First-principles data

1. Sc2Rh4ZnPb (R-3m): r2SCAN formation energy -0.78 eV/atom
2. Li2ZnGeS4 (I-42m): PBEsol formation energy -0.89 eV/atom